Calculated properties

Calculations on tetragonal Pb₂NbZrO₆ [No. 123] (in the Pb₂NbTiO₆ lattice) with DFT (PBE) yield a lowest optical phonon at the zone centre (negative if imaginary) of -86.85 cm⁻¹.

Calculations on cubic ZnAg₃ [No. 221] with DFT (PBE) yield a lowest optical phonon at the zone centre (negative if imaginary) of 93.84 cm⁻¹.

Calculations on monoclinic TiNb₂TaC₄ [No. 10] with PET-MAD-S 1.6 (machine-learned potential) yield a lowest optical phonon at the zone centre (negative if imaginary) of 106.6 cm⁻¹.

Calculations on monoclinic ScIn₃Al₂N₆ [No. 8] with PET-OMat-S (machine-learned potential) yield a lowest optical phonon at the zone centre (negative if imaginary) of 86.70 cm⁻¹.

With PET-OMat-S (machine-learned potential), we obtain for orthorhombic PbCu₂O₃ [No. 65] a lowest optical phonon at the zone centre (negative if imaginary) of -130.4 cm⁻¹.

With SevenNet-0 (machine-learned potential), we obtain for tetragonal SrAl₂NbO₆ [No. 121] a lowest optical phonon at the zone centre (negative if imaginary) of -208.8 cm⁻¹.

With PET-OMAD-S (machine-learned potential), we obtain for Zn4SSe2Te [Cm] a lowest optical phonon at the zone centre (negative if imaginary) of 46.67 cm⁻¹.

With MACE-MPA-0 (machine-learned potential), we obtain for InGa2AlS6 [R3] a lowest optical phonon at the zone centre (negative if imaginary) of 62.59 cm⁻¹.